Relaxed structures from a DFT study of Mo on Si's site at the Frank partial of interstitial type in Si (Fd-3m)

They can include metastable forms and reference structures, such as a clean host or a free molecule. Learned potentials proposed many of the starting structures, and made any amorphous part.

The defect in the dipole's cell (MoSi623, charge +1, net moment 1.1 μB), relaxed in r2SCAN:
624
Lattice="20.0514 -20.3168 -0.0005 20.2121 20.3168 -0.0013 0 0 15.3992" pbc="T T T"
Si 25.353 -12.396 0.018
Si 18.648 -9.758 0.019
Si 14.117 -9.161 0.007
Si 20.897 -9.008 0.036
Si 14.138 -6.769 0.043
Si 25.556 6.802 0.028
Si 18.798 9.016 0.033
Si 21.045 9.77 0.012
Si 14.334 12.39 0.02
Si 25.367 -10.053 0.051
Si 27.654 -9.533 0.089
Si 27.651 -7.154 0.098
Si 20.926 -6.656 0.071
Si 29.926 -6.617 0.091
Si 23.206 -5.966 0.086
Si 16.373 -5.897 0.064
Si 29.935 -4.241 0.136
Si 23.257 -3.588 0.12
Si 16.389 -3.517 0.111
Si 25.545 -2.876 0.143
Si 11.803 -2.813 0.118
Si 18.669 -2.737 0.117
Si 21.039 2.751 0.11
Si 27.833 2.9 0.051
Si 23.315 3.536 0.098
Si 16.455 3.599 0.128
Si 23.326 5.917 0.053
Si 16.496 5.975 0.09
Si 9.774 6.556 0.124
Si 18.775 6.665 0.068
Si 12.042 7.131 0.109
Si 12.037 9.512 0.089
Si 14.322 10.045 0.053
Si 18.719 -0.365 0.177
Si 25.475 -0.447 0.213
Si 20.995 0.379 0.17
Si 14.167 2.89 0.159
Si 9.757 4.158 0.173
Si 14.18 0.47 0.271
Si 11.918 -0.297 0.423
Si 27.654 0.448 0.39
Si 8.295 -1.339 1.475
Si 6.007 -1.135 1.602
Si 31.277 1.347 1.601
Si 33.684 -1.136 1.726
Si 5.949 1.128 1.664
Si 33.576 1.123 1.695
Si 3.838 1.958 1.748
Si 22.076 18.35 1.742
Si 19.735 -19.147 1.768
Si 6.383 -4.764 1.842
Si 8.502 -3.634 1.841
Si 35.81 -1.946 1.779
Si 37.799 1.979 1.756
Si 31.156 3.671 1.849
Si 33.291 4.785 1.848
Si 22.126 16.008 1.839
Si 19.927 19.158 1.766
Si 24.112 -16.059 1.876
Si 17.553 -15.995 1.852
Si 19.749 -15.201 1.866
Si 26.438 -13.251 1.943
Si 13.072 -13.202 1.877
Si 19.75 -12.869 1.903
Si 15.258 -12.23 1.896
Si 21.986 -12.141 1.921
Si 15.273 -9.871 1.929
Si 10.808 -9.567 1.895
Si 17.502 -9.015 1.947
Si 10.858 -7.188 1.89
Si 33.325 -4.748 1.909
Si 35.617 -4.254 1.878
Mo 29.369 -0.6 1.902
Si 6.359 4.739 1.901
Si 28.834 7.227 1.891
Si 22.193 9.032 1.94
Si 28.885 9.605 1.892
Si 24.419 9.895 1.92
Si 17.703 12.148 1.919
Si 24.428 12.251 1.886
Si 19.937 12.881 1.897
Si 13.25 13.242 1.948
Si 26.611 13.227 1.867
Si 19.931 15.213 1.859
Si 28.737 -10.446 2.02
Si 22.011 -9.805 1.958
Si 24.289 -9.179 1.977
Si 30.997 -7.513 2.024
Si 24.319 -6.813 2.005
Si 17.524 -6.653 1.985
Si 26.601 -6.196 2.021
Si 12.981 -6.029 1.971
Si 19.787 -5.878 1.999
Si 26.679 -3.784 2.042
Si 12.972 -3.593 2.033
Si 19.826 -3.514 2.036
Si 28.976 -3.145 2.045
Si 22.115 -2.782 2.048
Si 15.234 -2.736 2.044
Si 24.476 2.753 2.026
Si 19.888 3.528 2.034
Si 26.727 3.637 2.014
Si 19.917 5.891 1.996
Si 26.712 6.069 1.958
Si 13.108 6.2 2.038
Si 22.178 6.67 1.976
Si 15.389 6.82 2.013
Si 8.693 7.49 2.035
Si 15.409 9.183 1.98
Si 17.684 9.813 1.955
Si 10.957 10.427 2.019
Si 22.139 -0.406 2.104
Si 17.58 0.42 2.112
Si 24.41 0.353 2.145
Si 17.6 2.796 2.056
Si 10.791 3.152 2.133
Si 13.072 3.794 2.075
Si 15.312 -0.342 2.169
Si 10.877 0.715 2.424
Si 8.822 -0.069 3.338
Si 5.027 -1.924 3.55
Si 32.474 -1.594 3.642
Si 30.846 0.193 3.641
Si 7.148 1.595 3.584
Si 34.635 1.94 3.593
Si 20.748 -18.341 3.696
Si 2.87 -1.157 3.656
Si 36.829 -1.143 3.691
Si 2.836 1.157 3.675
Si 36.792 1.172 3.669
Si 18.916 18.352 3.696
Si 20.824 -15.998 3.786
Si 23.043 -15.261 3.804
Si 16.456 -15.227 3.78
Si 16.427 -12.903 3.817
Si 23.074 -12.946 3.843
Si 18.642 -12.095 3.831
Si 11.957 -10.222 3.822
Si 9.708 -6.536 3.805
Si 5.178 -4.214 3.758
Si 9.728 -4.146 3.789
Si 32.237 -3.894 3.832
Si 7.439 3.882 3.823
Si 29.959 4.196 3.802
Si 34.496 4.234 3.767
Si 29.987 6.582 3.81
Si 32.123 7.732 3.807
Si 25.578 9.19 3.848
Si 27.738 10.258 3.818
Si 21.049 12.111 3.825
Si 27.784 12.622 3.797
Si 23.26 12.923 3.807
Si 16.613 12.951 3.841
Si 23.221 15.244 3.769
Si 16.639 15.265 3.802
Si 18.855 16.008 3.78
Si 25.355 -12.392 3.869
Si 25.371 -10.048 3.901
Si 18.652 -9.753 3.868
Si 27.657 -9.523 3.94
Si 14.119 -9.159 3.857
Si 20.902 -9.002 3.885
Si 27.654 -7.14 3.947
Si 14.139 -6.768 3.892
Si 20.936 -6.65 3.918
Si 23.218 -5.959 3.931
Si 16.375 -5.896 3.913
Si 28.071 0.302 3.934
Si 27.927 2.835 3.923
Si 23.323 3.533 3.945
Si 23.33 5.914 3.903
Si 16.496 5.975 3.941
Si 18.775 6.666 3.918
Si 25.56 6.798 3.882
Si 18.798 9.017 3.883
Si 12.036 9.514 3.943
Si 21.045 9.77 3.862
Si 14.322 10.045 3.904
Si 14.334 12.389 3.872
Si 29.921 -6.573 3.962
Si 29.925 -4.179 3.975
Si 23.284 -3.58 3.959
Si 16.391 -3.516 3.961
Si 25.583 -2.873 3.965
Si 11.803 -2.813 3.968
Si 18.672 -2.736 3.965
Si 25.701 -0.452 4.01
Si 18.724 -0.365 4.028
Si 21.003 0.378 4.02
Si 21.046 2.75 3.96
Si 14.167 2.89 4.009
Si 16.455 3.6 3.979
Si 9.755 4.158 4.024
Si 9.773 6.556 3.975
Si 12.041 7.132 3.961
Si 14.18 0.47 4.122
Si 11.916 -0.297 4.274
Si 8.292 -1.338 5.325
Si 6.004 -1.134 5.453
Si 5.945 1.128 5.515
Si 33.745 1.149 5.536
Si 31.486 1.444 5.518
Si 19.733 -19.144 5.618
Si 35.829 -1.955 5.612
Si 33.718 -1.116 5.554
Si 3.834 1.958 5.601
Si 37.797 1.982 5.608
Si 22.076 18.352 5.592
Si 19.927 19.16 5.616
Si 24.111 -16.058 5.726
Si 17.552 -15.992 5.701
Si 19.749 -15.201 5.714
Si 13.089 -13.184 5.731
Si 15.271 -12.218 5.747
Si 10.809 -9.568 5.746
Si 10.858 -7.189 5.74
Si 6.382 -4.763 5.693
Si 35.624 -4.257 5.727
Si 8.502 -3.634 5.691
Si 31.192 3.73 5.719
Si 33.319 4.811 5.709
Si 28.836 7.225 5.744
Si 28.886 9.604 5.743
Si 24.428 12.251 5.736
Si 19.937 12.882 5.746
Si 26.611 13.227 5.717
Si 19.931 15.213 5.708
Si 22.124 16.01 5.688
Si 26.438 -13.25 5.793
Si 19.751 -12.869 5.753
Si 21.987 -12.14 5.771
Si 15.279 -9.863 5.779
Si 22.012 -9.804 5.807
Si 24.288 -9.177 5.827
Si 17.508 -9.009 5.797
Si 17.529 -6.648 5.833
Si 12.981 -6.029 5.821
Si 19.794 -5.874 5.846
Si 33.328 -4.74 5.757
Si 26.749 3.61 5.845
Si 6.358 4.74 5.751
Si 19.918 5.891 5.845
Si 26.723 6.05 5.803
Si 22.179 6.669 5.824
Si 22.194 9.031 5.789
Si 15.409 9.183 5.83
Si 17.684 9.814 5.805
Si 24.42 9.894 5.77
Si 17.703 12.15 5.768
Si 13.25 13.249 5.795
Si 28.738 -10.442 5.869
Si 30.998 -7.503 5.875
Si 24.316 -6.812 5.855
Si 26.597 -6.193 5.875
Si 26.647 -3.783 5.897
Si 12.972 -3.593 5.883
Si 19.836 -3.51 5.881
Si 28.924 -3.137 5.938
Si 22.132 -2.781 5.886
Si 15.235 -2.737 5.892
Si 22.202 -0.406 5.92
Si 24.504 0.346 5.928
Si 24.496 2.746 5.865
Si 17.602 2.795 5.904
Si 19.89 3.527 5.881
Si 13.071 3.794 5.925
Si 13.107 6.2 5.888
Si 15.388 6.82 5.862
Si 8.693 7.494 5.885
Si 10.956 10.434 5.87
Si 15.312 -0.342 6.018
Si 17.581 0.42 5.959
Si 10.79 3.152 5.982
Si 28.856 -0.678 6.16
Si 10.875 0.715 6.274
Si 8.821 -0.068 7.188
Si 30.85 0.067 7.267
Si 5.024 -1.922 7.401
Si 7.146 1.595 7.434
Si 32.534 -1.586 7.48
Si 2.867 -1.156 7.509
Si 36.827 -1.145 7.539
Si 2.829 1.158 7.527
Si 36.824 1.169 7.543
Si 34.681 1.948 7.481
Si 18.915 18.351 7.545
Si 20.74 -18.341 7.552
Si 20.822 -15.998 7.636
Si 16.466 -15.221 7.634
Si 5.177 -4.212 7.607
Si 9.728 -4.146 7.639
Si 34.511 4.241 7.627
Si 27.784 12.621 7.647
Si 23.221 15.247 7.618
Si 18.857 16.008 7.63
Si 23.041 -15.261 7.654
Si 16.432 -12.9 7.67
Si 23.074 -12.946 7.693
Si 25.355 -12.39 7.718
Si 18.644 -12.094 7.683
Si 11.957 -10.223 7.673
Si 18.652 -9.753 7.719
Si 14.119 -9.159 7.707
Si 20.901 -9.004 7.735
Si 14.14 -6.768 7.742
Si 9.709 -6.537 7.655
Si 32.251 -3.878 7.678
Si 7.439 3.882 7.673
Si 29.957 4.193 7.661
Si 23.334 5.909 7.748
Si 29.982 6.579 7.665
Si 25.565 6.79 7.726
Si 32.122 7.73 7.657
Si 18.798 9.017 7.731
Si 25.58 9.184 7.695
Si 21.044 9.771 7.709
Si 27.739 10.256 7.669
Si 21.048 12.112 7.674
Si 14.334 12.392 7.719
Si 23.259 12.926 7.655
Si 16.613 12.951 7.692
Si 16.641 15.266 7.655
Si 25.372 -10.046 7.75
Si 27.658 -9.519 7.79
Si 27.655 -7.135 7.799
Si 20.93 -6.653 7.769
Si 29.921 -6.556 7.809
Si 23.21 -5.965 7.783
Si 16.376 -5.895 7.762
Si 29.935 -4.155 7.841
Si 23.261 -3.588 7.815
Si 16.394 -3.515 7.808
Si 25.549 -2.881 7.832
Si 11.803 -2.813 7.818
Si 18.677 -2.736 7.81
Si 21.033 0.375 7.844
Si 21.051 2.748 7.803
Si 27.9 2.835 7.792
Si 23.33 3.526 7.785
Si 16.454 3.599 7.825
Si 16.496 5.974 7.789
Si 9.773 6.557 7.824
Si 18.774 6.666 7.765
Si 12.04 7.134 7.81
Si 12.036 9.516 7.791
Si 14.321 10.047 7.753
Si 25.553 -0.457 7.927
Si 18.743 -0.365 7.864
Si 14.167 2.889 7.857
Si 9.755 4.159 7.873
Si 14.178 0.469 7.969
Si 11.916 -0.298 8.122
Si 27.814 0.312 8.051
Si 8.292 -1.338 9.174
Si 6.004 -1.134 9.303
Si 31.368 1.349 9.252
Si 33.73 -1.113 9.406
Si 5.943 1.128 9.366
Si 33.656 1.148 9.358
Si 22.072 18.351 9.444
Si 19.737 -19.146 9.484
Si 6.381 -4.762 9.542
Si 8.502 -3.633 9.54
Si 35.836 -1.951 9.469
Si 3.83 1.957 9.453
Si 37.803 1.98 9.483
Si 22.126 16.01 9.538
Si 19.922 19.159 9.47
Si 24.111 -16.059 9.576
Si 17.554 -15.994 9.555
Si 19.75 -15.201 9.567
Si 26.438 -13.25 9.642
Si 13.08 -13.202 9.579
Si 19.751 -12.87 9.605
Si 15.263 -12.227 9.597
Si 21.986 -12.142 9.622
Si 15.274 -9.87 9.629
Si 10.809 -9.568 9.596
Si 17.503 -9.015 9.647
Si 10.858 -7.189 9.59
Si 33.327 -4.74 9.604
Si 35.622 -4.253 9.577
Si 31.184 3.657 9.556
Si 6.357 4.74 9.601
Si 33.302 4.788 9.558
Si 28.835 7.224 9.598
Si 22.193 9.032 9.635
Si 28.885 9.602 9.596
Si 24.417 9.898 9.612
Si 17.704 12.148 9.618
Si 24.427 12.254 9.582
Si 19.937 12.882 9.596
Si 13.251 13.25 9.643
Si 26.61 13.229 9.565
Si 19.933 15.213 9.559
Si 28.738 -10.442 9.718
Si 22.009 -9.806 9.658
Si 24.286 -9.181 9.677
Si 30.997 -7.496 9.721
Si 24.309 -6.817 9.707
Si 17.524 -6.653 9.684
Si 26.59 -6.201 9.727
Si 12.982 -6.029 9.67
Si 19.787 -5.879 9.697
Si 12.973 -3.594 9.732
Si 19.823 -3.515 9.733
Si 22.113 -2.786 9.743
Si 15.236 -2.737 9.74
Si 17.6 2.795 9.75
Si 24.473 2.752 9.725
Si 19.888 3.526 9.723
Si 26.729 3.614 9.708
Si 19.917 5.89 9.691
Si 26.717 6.054 9.658
Si 13.109 6.197 9.735
Si 22.177 6.669 9.667
Si 15.389 6.819 9.711
Si 8.693 7.493 9.734
Si 15.41 9.182 9.678
Si 17.685 9.813 9.654
Si 10.955 10.438 9.717
Si 26.627 -3.793 9.754
Si 28.906 -3.155 9.806
Si 22.144 -0.409 9.793
Si 17.586 0.419 9.796
Si 24.413 0.355 9.828
Si 10.791 3.151 9.831
Si 13.072 3.792 9.773
Si 15.316 -0.342 9.861
Si 28.818 -0.716 10.088
Si 10.877 0.714 10.123
Si 8.824 -0.069 11.036
Si 30.831 0.061 11.108
Si 5.024 -1.923 11.251
Si 32.519 -1.593 11.319
Si 7.149 1.595 11.281
Si 34.6 1.929 11.322
Si 20.744 -18.342 11.412
Si 2.867 -1.157 11.36
Si 36.822 -1.145 11.398
Si 2.832 1.156 11.383
Si 36.766 1.169 11.39
Si 18.912 18.352 11.402
Si 20.824 -16 11.488
Si 23.042 -15.261 11.505
Si 16.456 -15.231 11.485
Si 16.424 -12.908 11.519
Si 23.074 -12.947 11.544
Si 18.638 -12.099 11.532
Si 11.956 -10.228 11.523
Si 9.708 -6.535 11.504
Si 5.178 -4.213 11.458
Si 9.729 -4.145 11.488
Si 32.246 -3.885 11.526
Si 7.439 3.881 11.521
Si 29.96 4.167 11.499
Si 34.497 4.227 11.478
Si 29.988 6.562 11.511
Si 32.121 7.724 11.506
Si 25.573 9.198 11.54
Si 27.736 10.262 11.516
Si 21.049 12.11 11.524
Si 27.783 12.625 11.496
Si 23.26 12.923 11.505
Si 16.615 12.95 11.54
Si 23.221 15.245 11.469
Si 16.642 15.265 11.502
Si 18.856 16.009 11.48
Si 25.355 -12.393 11.568
Si 25.37 -10.048 11.601
Si 18.647 -9.758 11.569
Si 27.657 -9.524 11.64
Si 14.117 -9.162 11.557
Si 20.896 -9.009 11.585
Si 27.652 -7.14 11.65
Si 14.138 -6.77 11.592
Si 20.924 -6.658 11.62
Si 23.203 -5.971 11.635
Si 16.373 -5.898 11.613
Si 27.887 2.837 11.65
Si 23.306 3.538 11.636
Si 23.323 5.919 11.598
Si 16.497 5.974 11.638
Si 18.776 6.665 11.615
Si 25.549 6.811 11.567
Si 18.798 9.016 11.581
Si 12.038 9.509 11.633
Si 21.045 9.769 11.559
Si 14.323 10.044 11.6
Si 14.337 12.387 11.566
Si 29.918 -6.564 11.661
Si 29.93 -4.163 11.705
Si 23.248 -3.594 11.668
Si 16.389 -3.518 11.659
Si 25.534 -2.889 11.689
Si 11.804 -2.813 11.667
Si 18.668 -2.738 11.663
Si 18.713 -0.367 11.719
Si 20.985 0.378 11.705
Si 21.033 2.751 11.654
Si 14.169 2.889 11.706
Si 16.456 3.598 11.675
Si 9.756 4.157 11.722
Si 9.774 6.555 11.673
Si 12.042 7.129 11.655
Si 25.52 -0.465 11.792
Si 14.184 0.469 11.817
Si 27.778 0.308 11.944
Si 11.92 -0.297 11.97
Si 8.295 -1.338 13.023
Si 31.299 1.316 13.135
Si 6.007 -1.135 13.152
Si 5.952 1.127 13.215
Si 33.602 1.139 13.232
Si 19.714 -19.147 13.33
Si 35.818 -1.952 13.322
Si 33.702 -1.123 13.258
Si 3.842 1.958 13.301
Si 37.77 1.976 13.326
Si 22.072 18.351 13.295
Si 19.921 19.159 13.322
Si 24.112 -16.059 13.426
Si 17.55 -15.998 13.404
Si 19.746 -15.205 13.416
Si 13.073 -13.21 13.43
Si 15.257 -12.233 13.447
Si 10.808 -9.567 13.443
Si 10.857 -7.188 13.439
Si 6.383 -4.763 13.392
Si 33.333 -4.75 13.447
Si 35.624 -4.257 13.424
Si 8.503 -3.633 13.39
Si 31.167 3.639 13.413
Si 33.291 4.776 13.409
Si 28.833 7.227 13.435
Si 28.885 9.605 13.439
Si 24.427 12.252 13.434
Si 19.937 12.881 13.446
Si 26.61 13.229 13.416
Si 19.931 15.213 13.409
Si 22.124 16.009 13.389
Si 26.438 -13.252 13.492
Si 19.747 -12.873 13.454
Si 21.982 -12.145 13.471
Si 15.272 -9.874 13.479
Si 22.006 -9.81 13.507
Si 24.282 -9.185 13.527
Si 17.5 -9.018 13.497
Si 17.521 -6.655 13.534
Si 12.981 -6.029 13.52
Si 19.784 -5.881 13.548
Si 26.691 3.662 13.528
Si 6.359 4.739 13.45
Si 19.916 5.891 13.544
Si 26.702 6.084 13.492
Si 22.176 6.671 13.523
Si 22.192 9.033 13.488
Si 15.41 9.182 13.528
Si 17.685 9.813 13.504
Si 24.418 9.896 13.467
Si 17.704 12.149 13.469
Si 13.253 13.24 13.489
Si 28.737 -10.448 13.567
Si 31.004 -7.525 13.557
Si 24.304 -6.822 13.557
Si 26.585 -6.211 13.579
Si 26.616 -3.803 13.608
Si 12.972 -3.593 13.582
Si 19.819 -3.517 13.585
Si 22.107 -2.787 13.597
Si 15.234 -2.737 13.592
Si 22.112 -0.409 13.637
Si 17.598 2.796 13.604
Si 24.451 2.761 13.566
Si 19.886 3.528 13.581
Si 13.073 3.793 13.623
Si 13.109 6.199 13.586
Si 15.39 6.819 13.561
Si 8.693 7.489 13.583
Si 10.959 10.419 13.559
Si 28.895 -3.182 13.672
Si 15.311 -0.342 13.717
Si 17.578 0.42 13.657
Si 24.365 0.362 13.668
Si 10.792 3.152 13.681
Si 28.738 -0.742 14.014
Si 10.88 0.714 13.972
Si 8.826 -0.071 14.886
Si 30.797 -0.018 15.02
Si 5.028 -1.924 15.1
Si 7.153 1.595 15.133
Si 20.748 -18.342 15.246
Si 32.521 -1.635 15.189
Si 2.871 -1.157 15.207
Si 36.811 -1.147 15.248
Si 2.836 1.157 15.224
Si 36.749 1.167 15.244
Si 34.576 1.923 15.184
Si 20.823 -16 15.336
Si 16.455 -15.233 15.333
Si 5.178 -4.213 15.308
Si 9.729 -4.145 15.338
Si 29.934 4.187 15.339
Si 34.496 4.224 15.324
Si 27.784 12.622 15.345
Si 23.222 15.244 15.318
Si 18.854 16.009 15.331
Si 18.904 18.353 15.251
Si 23.042 -15.262 15.354
Si 16.423 -12.909 15.368
Si 23.072 -12.949 15.393
Si 18.637 -12.099 15.382
Si 11.955 -10.224 15.371
Si 9.708 -6.536 15.354
Si 32.241 -3.926 15.372
Si 7.441 3.882 15.372
Si 29.979 6.577 15.355
Si 32.116 7.728 15.353
Si 25.576 9.192 15.395
Si 27.738 10.258 15.366
Si 21.049 12.111 15.374
Si 23.26 12.923 15.356
Si 16.613 12.951 15.392
Si 16.638 15.267 15.355
